LiNO₃ in R-3c, conduction-band electrons | r2SCAN + SOC | Seebeck coefficient at 600 K (doping 1e+18 per cm³): -792 μV/K | Seebeck coefficient at 600 K (doping 1e+19 per cm³): -594 μV/K | Seebeck coefficient at 600 K (doping 1e+20 per cm³): -396 μV/K | Seebeck coefficient at 600 K (doping 1e+21 per cm³): -200 μV/K